First-principles data

DFT-PBEsol gives a (001) slab of CsTiTe<sub>2</sub> (C2/c, #15) (8.8 Å thick) an ionization potential of 4.13 eV.

DFT-PBEsol gives the (001) surface of Sr4CaO5 (I4/m) (7.6 Å film) an ionization potential of 3.71 eV.